Calculated properties

bare Mo(110) vs. amorphous Si₃N₄ (4.3 nm⁻² NH₂, 4.3 nm⁻² NH), initial uptake of MoCl5 after the inhibitor pyrrole (100 Pa; a full layer wherever it stays), precursor pressure at the surface 10 Pa by transition-state theory on optB88-vdW//r²SCAN+rVV10 (no better than guessing on published processes) (remark: r2SCAN+rVV10 missed its lab check on sticking probabilities; first steps on ideal surfaces, not a film's selectivity; one patch of a glass that a learned potential made; the limits are for a further step that takes 1 s or no time; the slab has a lower form; this approach missed its lab check on selectivity; uptake on Mo(110) is rough; uptake on Si3N4 is rough) -> lower limit of log10 of the uptake rate on Mo(110) over that on Si3N4 (400 °C) -4.6, lower limit of log10 of the uptake rate on Mo(110) over that on Si3N4 (550 °C) -6.6, upper limit of log10 of the uptake rate on Mo(110) over that on Si3N4 (400 °C) 0.0, upper limit of log10 of the uptake rate on Mo(110) over that on Si3N4 (550 °C) -2.0